Task: estimate the N12-SX result for a nanosheet of Br3 In2 P3 Si2.
Answer: calculated energy band gap 2.53 eV

Q: What does M06-SX give for rhombohedral F6 Mo1 Ni1 (space group R-3) (+1.2% uniaxial strain along [0001])?
A: The calculated energy band gap is 2.90 eV.

Q: What does vdW-DF give for orthorhombic Al3 Ni1 Ru1 (space group Cmmm)?
A: The calculated energy band gap is 0.00 eV.

Q: What does rev-vdW-DF2 give for trigonal Br1 Rh1 Te1 (space group P3m1)?
A: The calculated energy band gap is 0.58 eV.

Q: What does HSE06 hybrid DFT give for Mg2MnN3 (space group P-1) (-3% uniaxial strain along [001]) (remark: doubtful: the step to a band edge, which was taken from another method's bands, may not hold here)?
A: The calculated energy band gap is 2.07 eV.

Task: estimate the r2SCAN meta-GGA result for orthorhombic Co4 Ni5 Pt1 (space group Amm2).
Answer: calculated energy band gap 0.00 eV

Q: What does HSE06 hybrid DFT give for orthorhombic Hg2 Pb1 S1 Te2 (space group Imm2)?
A: The calculated energy band gap is 1.10 eV.

Q: What does HSE06 hybrid DFT give for monoclinic Ag2 F4 O2 Ru1 (space group C2/m) (-2% biaxial strain in the (010) plane)?
A: The calculated energy band gap is 1.98 eV.

Q: What does HSE06 hybrid DFT give for triclinic Cr1 F6 Pt1 (space group P-1)?
A: The calculated energy band gap is 2.78 eV.

Experimentally, Mg0.5Zn0.5O (alloy) has a band gap of 4.5 eV (film, metastable solid solution).
Q: What does DD-RSH-CAM give for MgZnO2 (space group I-42d) (-0.75% biaxial strain in the (001) plane)?
A: The calculated energy band gap is 5.39 eV.

Task: estimate the DFT (PBEsol) result for rhombohedral TlSbTe$_2$ (thallium antimony telluride) (space group R-3m) (at 4.5 GPa).
Answer: calculated energy band gap 0.00 eV

Q: What does HSE06 hybrid DFT give for orthorhombic Ga4 Sb2 Sn1 Te1 (space group Fmm2) (+0.8% biaxial strain in the (001) plane)?
A: The calculated energy band gap is 0.27 eV.

Q: What does HSE06 hybrid DFT give for tetragonal Au1 Pd1 Ti1 (space group I4mm) (-3% uniaxial strain along [110])?
A: The calculated energy band gap is 0.00 eV.

Task: estimate the DD-r²SCANH result for monoclinic Br1 C1 Ca2 I1 N1 P1 (space group Pm).
Answer: calculated energy band gap 4.51 eV

Q: What does SCAN give for orthorhombic Hf1 Ni1 Si2 (space group Pmn2$_1$) (on the lattice of NiPtSi2)?
A: The calculated energy band gap is 0.00 eV.

Q: What does HSE06 hybrid DFT give for Sc2Mg3Ge (space group Pm)?
A: The calculated energy band gap is 0.00 eV.

Q: What does rSCAN give for tetragonal Mo2 Ni1 (space group I4/mcm)?
A: The calculated energy band gap is 0.00 eV.

Task: estimate the HISS result for cubic Co4 Ir1 Ta1 (space group F-43m) (-1.5% biaxial strain in the (001) plane).
Answer: calculated energy band gap 0.00 eV

Task: estimate the r2SCAN meta-GGA result for cubic Hf1 Ir2 Sc1 (space group Fm-3m).
Answer: calculated energy band gap 0.00 eV

Task: estimate the HSE06 hybrid DFT result for Pb2Sn2STe3 (space group P4mm).
Answer: calculated energy band gap 0.24 eV

In experiments on Cr3Ir (Pm-3n) at ambient pressure, the band gap is 0 eV (a metal, no gap).
Task: estimate the DFT (PBEsol) result for A15 Cr$_3$Ir (at 10 GPa).
Answer: calculated energy band gap 0.00 eV

Task: estimate the HSEsol result for a nanosheet of Bi1 Sb1 Te3 (+4% uniaxial strain along a shortest lattice vector).
Answer: calculated energy band gap 0.88 eV

Task: estimate the DFT (PBEsol) result for monoclinic Ca2 In3 O8 Sc1 (space group Cm).
Answer: calculated energy band gap 2.41 eV

Q: What does OFR2 give for monoclinic Al5 S6 (space group C2/m)?
A: The calculated energy band gap is 0.00 eV.